When trigonal GeSi4Sn (space group P3m1, trigonal) (P = 2 GPa) is calculated with PBEsol (remark: without LO-TO splitting), the ω_max(Γ) is 481 1/cm. When trigonal Ca2MgO3 (space group P-3m1, trigonal) is calculated with rigid-ion Morse (force field) (remark: without LO-TO splitting), the ω_max(Γ) is 626 1/cm. We ran r2SCAN on Mn3NPt antiperovskite (remark: not the ground state; without LO-TO splitting) and found that its ω_max(Γ) is 599 1/cm. When LaGe2TaO8 (space group I-4) is calculated with PET-MAD-S 1.6 (machine-learned potential) (remark: without LO-TO splitting), the ω_max(Γ) is 797 1/cm. When cubic GaNiPdTi (space group F-43m, cubic) is calculated with HSE06 (remark: without LO-TO splitting), the ω_max(Γ) is 230 1/cm. We ran rVV10 on monoclinic BaBi2O4 (space group C2/m, monoclinic) (biaxial ε∥ = -1.2%, (100) plane) (remark: without LO-TO splitting) and found that its ω_max(Γ) is 610 1/cm. We ran r2SCAN on Al3PAs2 (space group P3m1) (-1% uniaxial strain along [1-100]) (remark: without LO-TO splitting) and found that its ω_max(Γ) is 437 1/cm. When tetragonal Co4Si (space group I4/m, tetragonal) is calculated with MACE-MPA-0 (machine-learned potential) (remark: without LO-TO splitting), the ω_max(Γ) is 268 1/cm. When B2 ruthenium aluminide (space group Pm-3m, cubic) ([111] axis strained uniaxially by -1.5%) is calculated with rev-vdW-DF2 (remark: without LO-TO splitting), the ω_max(Γ) is 330 1/cm. When monoclinic HfMgO5Si (space group C2/c, monoclinic) is calculated with SevenNet-0+D3(BJ) (machine-learned potential) (remark: without LO-TO splitting), the ω_max(Γ) is 971 1/cm. We ran HSE06 on monoclinic AlIn2PSb2 (space group Cm, monoclinic) (P = 4 GPa) (remark: without LO-TO splitting) and found that its ω_max(Γ) is 445 1/cm. When trigonal hafnium tungstate (HfW2O8) (space group P-3m1, trigonal) (biaxial ε∥ = -1.6%, (0001) plane) is calculated with rVV10 (remark: without LO-TO splitting), the ω_max(Γ) is 1024 1/cm. We ran PBEsol on orthorhombic AlB2N3 (space group Cmc2_1, orthorhombic) (P = 12 GPa) (remark: without LO-TO splitting) and found that its ω_max(Γ) is 1144 1/cm. We ran HSE06 on Ba2ZrTiN4 (space group P4mm) (remark: without LO-TO splitting) and found that its ω_max(Γ) is 808 1/cm. We ran MACE-MPA-0 (machine-learned potential) on Pt3Cd2Cu (space group P-3m1) (on the lattice of Pt3Ag2Cu) (remark: without LO-TO splitting) and found that its ω_max(Γ) is 229 1/cm. We ran PBEsol on rhombohedral IrPt3Rh4 (space group R-3m, rhombohedral) (P = 4.5 GPa) (remark: without LO-TO splitting) and found that its ω_max(Γ) is 245 1/cm.